DFT results

Within rev-vdW-DF2, the band of the O-H stretch of weakly hydrogen-bonded OH bonded to Si (one mode per cell) at the reacting site before the step O-MoCl4* + SiH4 → O-MoHCl3* + SiH3Cl (earlier: MoCl5 binds at O-H and loses Cl as HCl) on alpha-cristobalite SiO2 (101) surface carrying 4.9 × 10¹⁴ single silanols/cm² (computational cell 1.6 nm² in area) (remark: not checked against measurements) is found to have an IR intensity per cell with the field normal to the surface of 150 km/mol. The band of the rock of CH2 bonded to C and N (mixed with the rock of CH3 bonded to C; the lower in wavenumber of 2 such; 2 modes per cell) at the reacting site before the step O-H* + O-SiH2(NEt2)* → (O)2SiH2* + HNEt2 (earlier: SiH2(NEt2)2 binds at O-H and loses NEt2 as HNEt2) on amorphous InGaZnO4 slab bearing 6.9 OH per square nanometer of surface (computational cell 1.2 nm² in area) was studied in DFT-PBEsol (remark: not checked against measurements; one small patch, and a learned potential made the glass), where its IR intensity per cell with the field normal to the surface equals 4.1 km/mol. The band of the bend of OH bonded to Si (mixed with the Si-O stretch of OH bonded to Si; motion of the slab's own bonds; one mode per cell) at the reacting site after the step H2O(g) → OH* + H* (at two bonded surface atoms (bare Si and bare Si)) on otherwise H-covered Si(110) (1.3 nm² cell) was studied in DFT-PBEsol (remark: not checked against measurements; the product may have lower forms), where its IR intensity per cell with the field normal to the surface equals 5.0 km/mol. Within rev-vdW-DF2, the band of the scissor of NH2 bonded to Hf and Si (mixed with the scissor of NH2 bonded to Hf; 4 modes per cell) at the reacting site before the step N-HfCl2(NH2)* + NH3 → N-HfCl(NH2)2* + HCl (earlier: HfCl4 binds at N-H and loses Cl as HCl, then NH3 replaces the grafted group's Cl with NH2, releasing HCl) on β-Si3N4(0001) with NH2 and NH coverages of 6.0 and 6.0 nm⁻² (computational cell 1.5 nm² in area) (remark: not checked against measurements) is found to have an IR intensity per cell with the field normal to the surface of 30 km/mol. The band of the antisymmetric C-H stretch of CH3 bonded to Si (6 modes per cell) at the reacting site after the step SiMe3(NMe2) → SiMe3* + NMe2* on Ru(0001), with a quarter layer of O in hcp hollows (2×2) (1.0 nm² cell) was studied in r²SCAN+rVV10 (remark: not checked against measurements; the product may have lower forms), where its IR intensity per cell with the field normal to the surface equals 20 km/mol.